Compound, Symmetry, Case, Functional, Remark, Result
Ba2 Cr1 Nb1 S6, "C2/m, no. 12", "migration of the S vacancy, ion charge: -2, path: the easiest", r²SCAN on a learned potential's paths, -, diffusion energy barrier 0.70 eV
calcium pentafluoroaluminate, "P21/c, no. 14", -, r2SCAN, -, formation energy relative to the convex hull 7 meV atom⁻¹; cohesion energy 5.46 eV atom⁻¹; density 2.99 g cm⁻³
Al1 B6 O18 Sr6 Y1, "R-3, no. 148", "O-site vacancy, at (0.01, 0.26, 0.2), Wyckoff 18f, defect E_form minimized over allowed chemical potentials", r²SCAN with HSE06 band edges, -, defect formation energy of the +2 charge state for EF at the valence band edge -5.51 eV; defect formation energy of the +1 charge state for EF at the valence band edge -1.58 eV; defect formation energy of the 0 charge state for EF at the valence band edge 2.02 eV; defect formation energy of the -1 charge state for EF at the valence band edge 8.00 eV; defect formation energy of the -2 charge state for EF at the valence band edge 14.35 eV
H6 Na1 Ru1 Y1, "F-43m, no. 216", Mg substitutional on Y, r²SCAN with HSE06 band edges, further charges may be stable, unpaired electron count at charge +3 0.00; unpaired electron count at charge +2 1; unpaired electron count at charge +1 0.00; unpaired electron count at charge -1 0.00